{"formula": "VPdPt", "sg": "Pmmn", "xc": "r2SCAN+SOC", "density of states within about 0.4 eV of the Fermi level [states/eV per atom]": 0.741}